r²SCAN+rVV10 run on cubic perovskite RbCaF3(110) covered by chalcopyrite CuAlTe2(110) finished: separation work = 0.83 J m⁻², shortest nearest-neighbor distance across the interface = 1.76 Å, interface dipole potential step ΔV = 1.38 eV